Simulation summary

compound & space group & case & functional & remark & highest Γ-point phonon frequency [cm^-1] \\
\hline
ordered Mg₀.₅Zn₀.₅Se & P-6m2 & ε_[0001] = +1%, uniaxial & PET-MAD-S 1.6+D3(BJ) (machine-learned potential) & without LO-TO splitting & 326 \\
Y₃Tl & Pm-3m & (111) plane strained biaxially by -1.5% & LDA & without LO-TO splitting & 187 \\
TaMo₃Ni₂Co₂ & Fmm2 & - & PET-OMat-S (machine-learned potential) & without LO-TO splitting & 253 \\
Ta₄SnC₂As & P-6m2 & - & HSE06 & without LO-TO splitting & 664 \\
HfAg₈ & I4/mmm & - & PBEsol & without LO-TO splitting & 153 \\
Zr₇W₆O₃₀ & P3 & in the Ti₇W₆O₃₀ lattice & MACE-MPA-0 (machine-learned potential) & without LO-TO splitting & 890 \\
MnFeNi₄ & Pmmm & - & MACE-MPA-0 (machine-learned potential) & without LO-TO splitting & 235 \\
Ti3Br2Cl4 & P3m1 & - & SevenNet-0+D3(BJ) (machine-learned potential) & without LO-TO splitting & 339 \\